rev-vdW-DF2 gives a neutral Ta vacancy in CrTaSe4 (P-6m2) (24-atom cell, from the pure elements) (remark: doubtful) an E_form of 3.58 eV.

PBEsol predicts that a neutral N vacancy (next to 3 Nb and 3 Ti) in Ti2NbMoN4 (P3m1) (32-atom cell, from the pure elements) has an E_form of 3.68 eV.

PET-OMat-S (machine-learned potential) predicts that a neutral Sn interstitial (Sn_i) in CoSn2 (I4/mcm) (24-atom supercell, Sn-rich conditions) has an E_form of 5.12 eV.

PET-OMat-S (machine-learned potential) predicts that neutral antisite Ru on the Mo sublattice (RuMo) in TaWMoRu (F-43m) (32-atom cell, chemical potentials of the pure elements) has an E_form of 0.34 eV.

PET-OMAD-S (machine-learned potential) predicts that a neutral Si interstitial (Si_i) in ordered Ge0.625Si0.375 (R3m) (32-atom supercell, Si-rich conditions) has an E_form of 3.05 eV.

PBE predicts that a neutral C vacancy in Si2Ge5C (P3m1) (32-atom cell, from the pure elements) (remark: doubtful: it includes the strain energy of another functional's geometry) has an E_form of -1.11 eV.

PET-OMat-S (machine-learned potential) gives a neutral missing Te atom (VTe) (next to 4 Cd and 2 Sn) in Pb2CdSn3Te6 (P4/mmm) (24-atom cell, chemical potentials of the pure elements) an E_form of 1.78 eV.

PBE+D3(BJ) gives a neutral missing O atom (VO) (next to 4 Sn) in Sn3ZnO4 (Pmm2) (32-atom cell, chemical potentials of the pure elements) an E_form of 3.98 eV.

MACE-MPA-0 (machine-learned potential) gives a neutral missing Ti atom (VTi) in orthorhombic perovskite BaTiO3 (biaxially strained by -1.6% in the (001) plane, supercell of 30 atoms, pure-element chemical potentials) an E_form of 13.50 eV.

PBE predicts that a neutral Ni-on-Pd antisite in Fe5CoPd2Ni2 (P2/m) (30-atom cell, from the pure elements) has an E_form of -0.01 eV.

PET-OMat-S (machine-learned potential) predicts that a neutral Ta-on-Be antisite (14-fold site) in Be12Ta (C2/m) (26-atom cell, Be-rich) has an E_form of 3.82 eV.

PBE+D3(BJ) predicts that a neutral missing Se atom (VSe) (site 1 of 4) in TaSSe (P3m1) (36-atom cell, chemical potentials of the pure elements) has an E_form of 2.88 eV.

LDA gives a neutral missing Se atom (VSe) in ordered MoS1.5Se0.5 (P3m1) (24-atom cell, chemical potentials of the pure elements) an E_form of 2.72 eV.

r²SCAN+rVV10 predicts that a neutral F interstitial (F_i) in rhodochrosite (MnCO3) (40-atom cell, chemical potentials of the pure elements) (remark: doubtful: it includes the strain energy of another functional's geometry) has an E_form of -0.92 eV.

SevenNet-l3i5 (machine-learned potential) predicts that a neutral missing Se atom (VSe) (next to 3 Nb) in NbWSe2Te2 (P3m1) (24-atom cell, chemical potentials of the pure elements) (remark: doubtful: it includes the strain energy of another functional's geometry) has an E_form of 2.06 eV.

MACE-MPA-0 (machine-learned potential) predicts that a neutral Ga vacancy (site 4 of 4) in Ga4Al3As7 (Cm) (42-atom cell, from the pure elements) has an E_form of 3.02 eV.